Task: estimate the harmonic transition-state theory on RPBE//rev-vdW-DF2 result for CH3CH2OH* → CH2CH2OH* + H* on Ru(0001) precovered with 4.9 C2H5/nm² (in-plane cell area 1.02 nm²) (remark: the layer has a lower arrangement that the search missed; the search may have missed a lower arrangement of the layer; the reactant is unbound in this method, so this means little).
Answer: log10(kf/s⁻¹) at 200 °C -2.3, log10(kf/s⁻¹) at 300 °C 0.2 and log10(kf/s⁻¹) at 400 °C 2.0

Q: What does r²SCAN+rVV10 give for the band of the C-H stretch of CH bonded to two C and Ru (the lower in wavenumber of 2 such; one mode per cell) at the reacting site after the step Ru(EtCp)2 → C14H17Ru* + H* (Ru(EtCp)2 dissociates at a C-H bond of an ethyl's CH3) on adsorbate-free Ir(111) (in-plane cell area of 1.0 nm²) (remark: such values missed their lab check in r2SCAN+rVV10; the product may have lower forms)?
A: The harmonic vibrational wavenumber ν̃ is 3158 cm-1, the Morse-estimated fundamental ν01 is 3024 cm-1 and the vibrational wavenumber in the harmonic approximation with hydrogen exchanged for deuterium is 2337 cm-1.

Task: estimate the PBEsol on HSE06 geometries result for substitutional manganese on the hafnium site in HfZrO4 [Pc] (polar orthorhombic, Hf–Zr ordered on alternate (001) planes, defect charge -1, spin 2, roughly C1-symmetric).
Answer: total net spin on hafnium atoms 0.02 electrons, total net spin on manganese atoms 3.69 electrons, total net spin on oxygen atoms 0.25 electrons and total net spin on zirconium atoms 0.04 electrons

Task: estimate the r²SCAN+rVV10 result for the band of the symmetric Hf-Cl stretch of Cl bonded to Hf (one mode per cell) at the reacting site after the step O-H* + HfCl4 → O-HfCl3* + HCl on β-Si3N4(0001) with 6.0 OH/nm² and 6.0 NH/nm² (in-plane cell area of 1.5 nm²) (remark: not checked against measurements; the product may have lower forms; less sure, as it couples to atoms that were held).
Answer: IIR per cell (E ⊥ surface) 7.8 km/mol